First-principles data

RbDy2Cl7 (Pnma), at 300 K / r2SCAN+rVV10 / median speed (heat carriers along the best direction): 1.4 km/s / median lifetime (heat carriers along the best direction): 2.9 ps